DFT results

compound	space group	system	method	remark	result
As5P3	P1	P1 order with 58% unlike pairs	HSE06+D3(BJ)	-	calculated direct band gap 0.408 eV
Pt₄PdNi₇	P1̄	-	EAM (force field)	without LO-TO splitting	highest-frequency Γ mode without LO–TO splitting 270 1/cm
Rb2ZnSnTe4	I-42m	-	HSE06 hybrid DFT	-	volume per atom 36.3 A^3/atom
FeRhPt₄	Amm2	on the lattice of FeRhNi4	DFT (PBEsol)	-	calculated band gap Eg 0.00 eV
Nd₂FeCrO₆	P4/mmm	-	DFT (PBEsol)	-	formation enthalpy -2.55 eV atom⁻¹
Na₂ThF₆	Immm	-	DFT (PBEsol)	-	shear modulus (VRH average) 21.10 GPa; VRH Young's modulus 54.73 GPa; Poisson's ratio νH in the Hill approximation 0.297; polycrystalline longitudinal sound velocity 3.819 km/s; S-wave velocity of the polycrystalline material 2.052 km/s
Sr₃Ca₃HfO₈	C2/m	-1% uniaxial strain along [001]	HSE06 hybrid DFT	-	volume per atom 15.9 A^3/atom
Nb₆MoCo₅	Immm	-	DFT (PBEsol)	-	calculated band gap Eg 0.00 eV
GaSb	Cmcm	-	rev-vdW-DF2	-	volume per atom 24.7 A^3/atom
VCrMnGe	F4̄3m	-2.4% uniaxial strain along [110]	r2SCAN-L	doubtful	density of states within about 0.2 eV of the Fermi energy 0.639 states/eV per atom; avg. Fermi velocity vF 2.157 10⁵ m/s; electron spin polarization in an energy window around EF -93.93 %; largest local spin magnetic moment μ_spin 1.546 Bohr magnetons
Zr₄C₂PO	R3̄m	-	SevenNet-l3i5 (machine-learned potential)	-	volume per atom 14.4 A^3/atom
Sc5Ag4Zn	P4/mmm	-4.5% uniaxial strain along [110]	r2SCAN meta-GGA	-	volume per atom 19.3 A^3/atom
Mo2Ag2NiAl3	P4mm	-	r2SCAN meta-GGA	-	crystallographic density Dx 7.558 g/cm^3; mean nearest-neighbour distance 2.668 Å; a-axis lattice constant 3.772 Å; lattice constant c 8.450 Å; ⟨d⟩ from the Ni site to its 12 NNs 2.743 Å
TiFeIrZn	F4̄3m	spins tetrahedral	r2SCAN meta-GGA	doubtful	ΔE vs. the FM-start solution 9.645 meV per Fe atom
Sc2Zn5In	Amm2	-	r2SCAN meta-GGA	-	formation enthalpy -0.32 eV atom⁻¹
MgCd3O4	Cmmm	P2/m order	r2SCAN0	doubtful: it includes the strain energy of another functional's geometry	relative energy E_rel (reference: Cmmm ordering) 0.003 meV/atom